revTPSS gives Ni (space group Fm-3m) a ΘD (elastic) of 532.0 K. Experiment gives Ni (Fm-3m) a Debye temperature of 441 K (calorimetric, from heat capacity at moderate temperatures). GGA-PBEsol predicts that SnSiO4 (space group C2) has a ΘD (elastic) of 251.5 K. GGA-PBEsol gives Rb2AuCuO2 (space group C2/m) a ΘD (elastic) of 138.6 K. r2SCAN+rVV10 predicts that Hf2Pd (space group I4/mmm) has a ΘD (elastic) of 264.8 K. r²SCAN predicts that wurtzite indium phosphide (space group P6_3mc) has a ΘD (elastic) of 303.1 K. As measured, InP (zincblende, F-43m) has a Debye temperature of 321 K (300 K). DFT-LDA gives SiSn (space group P6_3mc) a ΘD (elastic) of 338.4 K. DFT-LDA gives SrCaS2 (space group R-3m) a ΘD (elastic) of 397.4 K. GGA-PBEsol gives ThVB4 (space group Cmmm) a ΘD (elastic) of 711.5 K.